DFT results

r2SCAN+rVV10 gives a C atom (in a molecule with no bond to the surface; bonded to 3 H and C; one of 2 alike) of intact adsorbed Hf(MeCp)2Me(OMe) on CH3-terminated amorphous SiO2 (4.1 Si-CH3 nm⁻²) (coverage 0.69 per nm²) (remark: one small patch, and a learned potential made the glass) a bond length C-H of 1.09 Å, a bond length C-C of 1.49 Å and a height above the adsorbate-free surface's top heavy atom of 3.7 Å.

r2SCAN+rVV10 predicts that the etch step *WI3 + *I → WI4(g) (the W is an adatom, and takes I from the terrace) on W(110) at a terrace loading of 0.9 I/nm² (1.13 nm² cell) (remark: not checked against measurements; a lower path may exist; no saddle was found; the initial surface has a lower form; the open-shell product is less sure) has an activation barrier of 8.01 eV.

ωB97M-V//ωB97X-D3(BJ) gives the gas-phase dissociation SiMe(NH2) → Si(NH2) + CH3 (remark: not checked against measurements) a bond dissociation energy at 0 K of 3.18 eV.

transition-state theory on ωB97M-V//r2SCAN+rVV10 gives the reaction NH2* + CF3COOH → O2CCF3* + NH3 on non-crystalline Si3N4 with 4.3 surface NH2 and 4.3 surface NH per square nanometer (1.16 nm² cell, gas at 10 Pa) (remark: not checked against measurements; its edge-sharing tetrahedra may be unusually reactive; one patch of a glass that a learned potential made; the slab has a lower form) a Arrhenius activation energy of desorption of the gaseous product (250 °C) of 0.38 eV and a log10 of the rate constant of desorption of the gaseous product in s⁻¹ (250 °C) of 11.4.

RPBE//rev-vdW-DF2 predicts that adsorbed SiCl3F on Si-terminated NbSi2(10-12) (remark: the same calculation in rev-vdW-DF2 missed its lab check) has an adsorption energy (negative if bound) of 0.21 eV and a formation energy (against HF(g), SiH4(g), HCl(g) and H2(g)) of -3.00 eV.

RPBE//r2SCAN+rVV10 predicts that the reaction F* + H* → HF(g) (recombinative desorption) at neighbouring atoms of two dimers in one row (Ge-F and Ge-H) on otherwise H-covered Si(001) with a (2×1) reconstruction (2.36 nm² cell) (remark: not checked against measurements; a state with two lone dangling bonds may have a lower, spin-polarized form) has a reaction energy (to the separated products) of 1.67 eV, a reaction energy (to the adsorbed products, before desorption) of 1.45 eV and a desorption energy of the gaseous product of 0.22 eV.

DFT (r2SCAN) gives an In atom (bonded to 6 O; 3.82 Å from the defect) at an O vacancy holding two H (charge 0; as two H on metals; the missing O was bonded to 1 In, 1 Ga and 1 Zn; nearest metals Zn at 2.1 Å, In at 2.1 Å, Zn at 2.7 Å, Ga at 3.0 Å and Ga at 3.1 Å) in a-InGaZnO4 (cooling rate 3 K/ps) (remark: not checked against measurements; a learned potential made the glass; with the core hole its sign may differ) an initial-state In 1s binding-energy shift (relative to its element's mean in the defect-free film) of 0.00 eV and an initial-state In 1s binding-energy shift (relative to the same atom without the defect) of -0.09 eV.

B2GP-PLYP-D3(BJ)//ωB97X-D3(BJ) predicts that the gas-phase dissociation Pd(acac)2 → Pd(acac) + acac (acac: acetylacetonato) (remark: not checked against measurements) has a bond dissociation energy at 0 K of 3.60 eV.